formula	space group	system	method	remark	result
GaAs	-	F_{As} defect, charge state +2, off-center F, free-carrier scattering neglected	PBEsol (partly with r²SCAN force constants) + T-matrix and Boltzmann transport	the same calculation in r2SCAN missed its lab check on dopants that give free carriers; the defect's scattering is probably a little low	defect concentration at which κ_latt(300 K) is 10% below its defect-free value 3.8e+18 cm⁻³; defect concentration at which κ_latt(300 K) is 50% below its defect-free value 6.2e+19 cm⁻³
baddeleyite (ZrO₂)	-	O vacancy, threefold-coordinated O site, +2 charge state, free-carrier scattering neglected, directionally averaged	HSE06 (partly with r²SCAN force constants) + T-matrix and Boltzmann transport	the same calculation in r2SCAN missed its lab check on dopants that give free carriers; the defect's scattering is probably a little low; the host's anharmonic force constants fit less well than usual; a lower structure may have been missed; this charge state may not be the stable one	defect concentration at which κ_latt(300 K) is 10% below its defect-free value 6.4e+19 cm⁻³
rhombohedral GaInZnO₄	R3m	Sc_{Ga} defect, ordered supercell, charge state 0, isotropic average	PBEsol (partly with r²SCAN force constants) + T-matrix and Boltzmann transport	the same calculation in r2SCAN missed its lab check; the real, disordered material conducts heat much less well	defect concentration at which κ_latt(300 K) is 10% below its defect-free value 5.8e+20 cm⁻³
β-SiC	-	Be_{Si} defect, defect charge -2, carrier-phonon scattering not included	PBEsol (partly with r²SCAN force constants) + T-matrix and Boltzmann transport	the same calculation in r2SCAN missed its lab check on dopants that give free carriers; the defect's scattering is probably a little low; the change in the bonds probably reaches beyond the atoms calculated	defect concentration at which κ_latt(300 K) is 10% below its defect-free value 3e+19 cm⁻³; defect concentration at which κ_latt(300 K) is 50% below its defect-free value 5.3e+20 cm⁻³
MgO	Fm-3m	interstitial Al, charge +3, no free-carrier scattering	r²SCAN + T-matrix and Boltzmann transport	this method missed its lab check on dopants that give free carriers; the defect's scattering is probably a little low	defect concentration at which κ_latt(300 K) is 10% below its defect-free value 1.2e+19 cm⁻³; defect concentration at which κ_latt(300 K) is 50% below its defect-free value 1.6e+20 cm⁻³
wurtzite GaN	P63mc	O on N's site, charge +1, no free-carrier scattering, averaged over directions	HSE06 (partly with r²SCAN force constants) + T-matrix and Boltzmann transport	the same calculation in r2SCAN missed its lab check on dopants that give free carriers; the defect's scattering is probably a little low	defect concentration at which κ_latt(300 K) is 10% below its defect-free value 4.3e+19 cm⁻³; defect concentration at which κ_latt(300 K) is 50% below its defect-free value 9.4e+20 cm⁻³
β-Ga2O3	C2/m	Cl on O's site, threefold (two octahedral Ga neighbors) O site, charge +1, no free-carrier scattering, averaged over directions	r²SCAN + T-matrix and Boltzmann transport	this method missed its lab check on dopants that give free carriers; the defect's scattering is probably a little low	defect concentration at which κ_latt(300 K) is 10% below its defect-free value 9.1e+19 cm⁻³
diamond (C)	-	C vacancy, defect charge +2, carrier-phonon scattering not included	HSE06 (partly with r²SCAN force constants) + T-matrix and Boltzmann transport	the same calculation in r2SCAN missed its lab check on dopants that give free carriers; from a small supercell, whose images affect the defect strongly; a lower structure may have been missed; this charge state may not be the stable one	defect concentration at which κ_latt(300 K) is 10% below its defect-free value 1.6e+18 cm⁻³; defect concentration at which κ_latt(300 K) is 50% below its defect-free value 2.2e+19 cm⁻³
GaP	-	Cu_{Ga} defect, defect charge -2, carrier-phonon scattering not included	r²SCAN + T-matrix and Boltzmann transport	this method missed its lab check on dopants that give free carriers; the defect's scattering is probably a little low; the change in the bonds probably reaches beyond the atoms calculated	defect concentration at which κ_latt(300 K) is 10% below its defect-free value 4.5e+19 cm⁻³; defect concentration at which κ_latt(300 K) is 50% below its defect-free value 6.1e+20 cm⁻³
zinc-blende InP	F-43m	interstitial H, charge +1, no free-carrier scattering	r²SCAN + T-matrix and Boltzmann transport	this method missed its lab check on dopants that give free carriers; the defect's scattering is probably a little low; rough, as an atom is too loosely held to be harmonic	defect concentration at which κ_latt(300 K) is 10% below its defect-free value 1.1e+18 cm⁻³; defect concentration at which κ_latt(300 K) is 50% below its defect-free value 2.8e+19 cm⁻³
Si	-	Zn_{Si} defect, defect charge -2, carrier-phonon scattering not included	HSE06 (partly with r²SCAN force constants) + T-matrix and Boltzmann transport	the same calculation in r2SCAN missed its lab check on dopants that give free carriers	defect concentration at which κ_latt(300 K) is 10% below its defect-free value 5.4e+18 cm⁻³; defect concentration at which κ_latt(300 K) is 50% below its defect-free value 1.2e+20 cm⁻³
AlN	-	Zr_{Al} defect, +1 charge state, excluding phonon scattering by free carriers, isotropic average	r²SCAN + T-matrix and Boltzmann transport	this method missed its lab check on dopants that give free carriers; the defect's scattering is probably a little low	defect concentration at which κ_latt(300 K) is 10% below its defect-free value 3.1e+18 cm⁻³; defect concentration at which κ_latt(300 K) is 50% below its defect-free value 5.9e+19 cm⁻³
α-Al2O3	R-3c	interstitial Na, charge +1, no free-carrier scattering, averaged over directions	PBEsol (partly with r²SCAN force constants) + T-matrix and Boltzmann transport	the same calculation in r2SCAN missed its lab check on dopants that give free carriers; the defect's scattering is probably a little low	defect concentration at which κ_latt(300 K) is 10% below its defect-free value 6.6e+19 cm⁻³
c-BP	-	F_{P} defect, charge state 0, optimized geometry with off-center F	HSE06 (partly with r²SCAN force constants) + T-matrix and Boltzmann transport	the same calculation in r2SCAN missed its lab check; from a small supercell, whose images affect the defect strongly	defect concentration at which κ_latt(300 K) is 10% below its defect-free value 1.3e+18 cm⁻³; defect concentration at which κ_latt(300 K) is 50% below its defect-free value 2.3e+19 cm⁻³
zincblende BN	-	Cl_{N} defect, defect charge +2, carrier-phonon scattering not included	PBEsol (partly with r²SCAN force constants) + T-matrix and Boltzmann transport	the same calculation in r2SCAN missed its lab check on dopants that give free carriers; the defect's scattering is probably a little low; from a small supercell, whose images affect the defect strongly	defect concentration at which κ_latt(300 K) is 10% below its defect-free value 6.2e+18 cm⁻³; defect concentration at which κ_latt(300 K) is 50% below its defect-free value 1.1e+20 cm⁻³
zinc-blende AlP	F-43m	Cu on Al's site, charge -2, no free-carrier scattering	HSE06 (partly with r²SCAN force constants) + T-matrix and Boltzmann transport	the same calculation in r2SCAN missed its lab check on dopants that give free carriers; the defect's scattering is probably a little low	defect concentration at which κ_latt(300 K) is 10% below its defect-free value 5e+18 cm⁻³; defect concentration at which κ_latt(300 K) is 50% below its defect-free value 8.3e+19 cm⁻³